We ran PBE+D3 on Ga3As2Sb [I-4m2] and found that its cell volume per atom is 25.6 A^3/atom. We ran RPBE on In4SbAs3 [P-43m] ((001) in-plane biaxial strain of +3%) (remark: without LO-TO splitting) and found that its highest optical phonon frequency at Γ is 185 cm⁻¹. We ran GGA-PBEsol on wurtzite GaAs and found that its bulk modulus K is 71 GPa. When GaAs (F-43m) is measured, the bulk modulus is 74.66 GPa (298 K, isothermal). When InGa2AlO6 [Cm] is calculated with MACE-MPA-0 (machine-learned potential) (remark: without LO-TO splitting), the highest optical phonon frequency at Γ is 693 cm⁻¹. When SrPbZr2O6 [I-42m] is calculated with AM05, the directionally averaged hole effective mass (harmonic mean) is 1.721 m0. When Hf4Ni7Ge6 [Im-3m] is calculated with r²SCAN, the a-axis length is 7.839 angstrom, the D_calc is 10.76 g/cm3, the mean nearest-neighbor separation is 2.516 angstrom, the smallest first-neighbour distance of germanium is 2.434 angstrom and the longest center-to-vertex distance in the Ge coordination polyhedron is 2.476 angstrom. When PdS2 [Pbca] (-1% uniaxial strain parallel to [001]) is calculated with PBE+D3(BJ) (remark: doubtful: the k-mesh, or the interpolation on it, may be too coarse), the mean nearest-neighbor separation is 2.170 angstrom, the smallest first-neighbour distance of sulfur is 2.084 angstrom and the mean strain normal to the load axis is 0.152 %. When SnReS2Te2 [Pmn21] is calculated with r2SCAN+D3(BJ), the formation energy per atom is -0.16 eV/atom.